First-principles data

With LAK + Boltzmann transport with a constant mean free path, we obtain for LiNi₂P₂ (I4/mmm) (DFT-r2SCAN optimised crystal structure) (remark: not checked against measurements) a transverse orbital magnetoresistance Δρ/ρ (averaged over three axes, with field times mean free path at 100 T nm) of 1.1 %, a transverse orbital magnetoresistance Δρ/ρ (averaged over three axes, with field times mean free path at 1000 T nm) of 31 %, a longitudinal orbital magnetoresistance Δρ/ρ (averaged over three axes, with field times mean free path at 100 T nm) of 0.57 % and a longitudinal orbital magnetoresistance Δρ/ρ (averaged over three axes, with field times mean free path at 1000 T nm) of 16 %.

Calculations on the reaction In(OCH3)* + F* + CH3OH(g) → In(OCH3)2* + HF(g) at a top In atom (originally bonded to 6 F) on InF₃(01-12) facet (1.17 nm^2 surface supercell) with rev-vdW-DF2//r2SCAN+rVV10 (remark: not checked against measurements) yield a reaction energy of the ligand's uptake of 0.16 eV.

With B3LYP-D4/C-PCM, we obtain for the GeO₂ model cluster Ge(OH)₂F-OGe(OH)₃ at the second intermediate of its germanium–oxygen bond cleavage by H₃PO₄ in aqueous medium (3 further explicit waters, etchant at 1 mol/L, associative path; at this point: adduct) a Ge-O distance (bond to the leaving group) of 2.052 Å.

With HSE06 ΔSCF on r2SCAN+rVV10 geometries, we obtain for a surface Hf atom (bonded to 6 O, and to As of the adsorbate; 1.9 Å below the adsorbate-free surface's top heavy atom) beside intact adsorbed AsH3 on hydroxylated monoclinic HfO₂(-111) surface (2.3 terminal OH/nm², 2.3 bridging OH/nm²) (at a coverage of 0.76/nm²) (remark: its lab check passed, but had no case like this; less sure for a transition metal in a compound) a core-level Hf 4f7/2 binding-energy shift (relative to the substrate's own line) of 0.10 eV.